Simulation summary

We ran r²SCAN on C15 CaAl2 (space group Fd-3m) and found that its r2SCAN electron-phonon resistivity at room temperature in the lowest-resistivity direction is 10.13 μΩ cm.